[HSE06 on r2SCAN geometries] a-InZnO (In:Zn = 1:5), H that isn't a hydroxyl's at an O vacancy holding one H (charge 0; with one electron trapped on metals) (remark: not checked against measurements; a learned potential made the glass; such forms are almost never the stable ones; most sites may ionize in a larger cell; some sites aren't minima in HSE06; some sites have a separate and much higher structure than the next lower charge's): average isotropic ¹H hyperfine coupling constant over 9 sites = 56 MHz, min a_iso(¹H) over 9 sites = 2.0 MHz, A_iso(¹H) (maximum of 9 sites) = 126 MHz, spread (1 s.d.) of the isotropic hyperfine constant a_iso of ¹H among 9 sites = 42 MHz
[r2SCAN meta-GGA] InGaZnO4 in the amorphous state, H atom (neighbours Zn at 1.71 Å (which has 3 O), Zn at 1.76 Å (3 O); nearest O at 2.82 and 2.90 Å) at an O vacancy holding one H (charge 0; as H on metal; the missing O was bonded to 1 Ga and 2 Zn; nearest metals Ga at 1.9 Å, Zn at 1.9 Å, Zn at 2.2 Å, Zn at 3.4 Å and Ga at 3.8 Å) (remark: not checked against measurements; a learned potential made the glass; it may ionize in a larger cell; this form is never the stable one in HSE06): isotropic part of the ¹H hyperfine tensor = 101 MHz, ¹H hyperfine coupling tensor principal component (smallest in magnitude) = 95.0 MHz, ¹H HFCC (intermediate-magnitude principal component) = 97.0 MHz, principal value of A(¹H) with the largest magnitude = 110 MHz
[HSE06 on r2SCAN geometries] amorphous phase of In-Ga-Zn-O with 2:3:1 cation stoichiometry, H atom (neighbours Ga at 1.65 Å (which has 4 O), In at 2.29 Å (5 O); nearest O at 2.63 and 2.63 Å) at an O vacancy holding one H (charge 0; as H on metal; the missing O was bonded to 2 In and 2 Ga; nearest metals Ga at 2.0 Å, Ga at 2.0 Å, In at 2.5 Å, In at 2.5 Å and In at 3.5 Å) (remark: not checked against measurements; a learned potential made the glass; this form is never the stable one in HSE06): isotropic part of the ¹H hyperfine tensor = 84 MHz, ¹H hyperfine coupling tensor principal component (smallest in magnitude) = 77.0 MHz, ¹H HFCC (intermediate-magnitude principal component) = 80.0 MHz, principal value of A(¹H) with the largest magnitude = 96.0 MHz
[HSE06 on r2SCAN geometries] a-GaZnO (Ga:Zn = 1:2), H atom (neighbours Zn at 1.62 Å (which has 2 O), Zn at 1.69 Å (3 O); nearest O at 2.67 and 2.75 Å) at an O vacancy holding one H (charge 0; as H on metal; the missing O was bonded to 1 Ga and 2 Zn; nearest metals Zn at 1.2 Å, Ga at 1.7 Å, Zn at 2.5 Å, Zn at 3.3 Å and Ga at 3.4 Å) (remark: not checked against measurements; a learned potential made the glass; it may ionize in a larger cell; this form is never the stable one in HSE06): isotropic part of the ¹H hyperfine tensor = 201 MHz, ¹H hyperfine coupling tensor principal component (smallest in magnitude) = 194 MHz, ¹H HFCC (intermediate-magnitude principal component) = 195 MHz, principal value of A(¹H) with the largest magnitude = 213 MHz
[r2SCAN meta-GGA] amorphous In-Ga-Zn oxide (In:Ga:Zn = 4:2:3), H atom (neighbours In at 1.80 Å (which has 4 O), Zn at 1.85 Å (3 O); nearest O at 2.80 and 2.81 Å) at an O vacancy holding one H (charge 0; as H on metal; the missing O was bonded to 2 In and 1 Zn; nearest metals Zn at 1.8 Å, In at 1.8 Å, In at 3.3 Å, Ga at 3.5 Å and In at 3.5 Å) (remark: not checked against measurements; a learned potential made the glass; it may ionize in a larger cell; this form is never the stable one in HSE06): isotropic part of the ¹H hyperfine tensor = 21.9 MHz, ¹H hyperfine coupling tensor principal component (smallest in magnitude) = 21.1 MHz, ¹H HFCC (intermediate-magnitude principal component) = 21.5 MHz, principal value of A(¹H) with the largest magnitude = 23.2 MHz
[HSE06 on r2SCAN geometries] Ga2O3 in the amorphous state, H atom (neighbours Ga at 1.58 Å (which has 3 O), Ga at 1.73 Å (5 O); nearest O at 2.46 and 2.48 Å) at an O vacancy with one H 3.4 Å away (charge 0; as H on metal; the missing O was bonded to 3 Ga; the metals nearest to the vacant site are Ga at 2.2 Å, Ga at 2.4 Å, Ga at 2.6 Å, Ga at 3.1 Å and Ga at 3.3 Å) (remark: not checked against measurements; a learned potential made the glass; this form is never the stable one in HSE06): isotropic part of the ¹H hyperfine tensor = 9.3 MHz, ¹H hyperfine coupling tensor principal component (smallest in magnitude) = 8.0 MHz, ¹H HFCC (intermediate-magnitude principal component) = 8.8 MHz, principal value of A(¹H) with the largest magnitude = 11.1 MHz
[HSE06 on r2SCAN geometries] a-InZnO (In:Zn = 5:1), H atom (neighbours Zn at 1.79 Å (which has 4 O), In at 2.03 Å (4 O); nearest O at 2.67 and 2.70 Å) at an O vacancy with one H 2.6 Å away (charge 0; as H on metal; the missing O was bonded to 3 In; the metals nearest to the vacant site are In at 2.0 Å, In at 2.1 Å, In at 2.3 Å, Zn at 3.3 Å and Zn at 3.3 Å) (remark: not checked against measurements; a learned potential made the glass; it may ionize in a larger cell; this form is never the stable one in HSE06): isotropic part of the ¹H hyperfine tensor = 29.7 MHz, ¹H hyperfine coupling tensor principal component (smallest in magnitude) = 28.3 MHz, ¹H HFCC (intermediate-magnitude principal component) = 28.5 MHz, principal value of A(¹H) with the largest magnitude = 32.2 MHz
[HSE06 on r2SCAN geometries] amorphous Ga-Zn oxide (Ga:Zn = 5:1), H atom (neighbours Ga at 1.61 Å (which has 3 O), Ga at 2.03 Å (4 O); nearest O at 2.61 and 2.63 Å) at an O vacancy holding one H (charge 0; as H on metal; the missing O was bonded to 3 Ga; nearest metals Ga at 2.0 Å, Ga at 2.0 Å, Ga at 2.1 Å, Ga at 3.2 Å and Ga at 3.4 Å) (remark: not checked against measurements; a learned potential made the glass; it may ionize in a larger cell; this form is never the stable one in HSE06): isotropic part of the ¹H hyperfine tensor = 17.5 MHz, ¹H hyperfine coupling tensor principal component (smallest in magnitude) = 9.2 MHz, ¹H HFCC (intermediate-magnitude principal component) = 10.0 MHz, principal value of A(¹H) with the largest magnitude = 33.4 MHz
[LAK on r2SCAN geometries] amorphous phase of In-Ga-Zn-O with 1:2:1 cation stoichiometry, H atom (neighbours Ga at 1.59 Å (which has 3 O), Zn at 1.78 Å (3 O); nearest O at 2.15 and 2.53 Å) at an O vacancy with one H 3.4 Å away (charge 0; as H on metal; the missing O was bonded to 1 In, 2 Ga and 1 Zn; the metals nearest to the vacant site are In at 1.8 Å, Zn at 2.0 Å, Ga at 2.5 Å, Ga at 3.2 Å and Ga at 3.3 Å) (remark: not checked against measurements; a learned potential made the glass; this form is never the stable one in HSE06): isotropic part of the ¹H hyperfine tensor = -5.1 MHz, ¹H hyperfine coupling tensor principal component (smallest in magnitude) = -2.4 MHz, ¹H HFCC (intermediate-magnitude principal component) = -6.2 MHz, principal value of A(¹H) with the largest magnitude = -6.7 MHz
[r2SCAN meta-GGA] amorphous In-Ga-Zn oxide (In:Ga:Zn = 2:1:2), H atom (neighbours Ga at 1.68 Å (which has 4 O), Ga at 1.89 Å (4 O); nearest O at 2.56 and 2.60 Å) at an O vacancy holding one H (charge 0; as H on metal; the missing O was bonded to 2 In and 1 Ga; nearest metals Ga at 1.6 Å, In at 1.7 Å, Ga at 3.3 Å, In at 3.4 Å and Zn at 3.5 Å) (remark: not checked against measurements; a learned potential made the glass; it may ionize in a larger cell; this form is never the stable one in HSE06): isotropic part of the ¹H hyperfine tensor = 97 MHz, ¹H hyperfine coupling tensor principal component (smallest in magnitude) = 94.0 MHz, ¹H HFCC (intermediate-magnitude principal component) = 94.0 MHz, principal value of A(¹H) with the largest magnitude = 104 MHz
[r2SCAN meta-GGA] amorphous In-Ga oxide (In:Ga = 1:5), H atom (neighbours Ga at 1.51 Å (which has 3 O), In at 2.17 Å (6 O); nearest O at 2.13 and 2.40 Å) at an O vacancy with one H 3.3 Å away (charge 0; as H on metal; the missing O was bonded to 3 Ga; the metals nearest to the vacant site are Ga at 1.4 Å, Ga at 1.8 Å, Ga at 2.2 Å, Ga at 3.2 Å and Ga at 3.6 Å) (remark: not checked against measurements; a learned potential made the glass; this form is never the stable one in HSE06): isotropic part of the ¹H hyperfine tensor = 7.7 MHz, ¹H hyperfine coupling tensor principal component (smallest in magnitude) = 6.3 MHz, ¹H HFCC (intermediate-magnitude principal component) = 7.0 MHz, principal value of A(¹H) with the largest magnitude = 9.8 MHz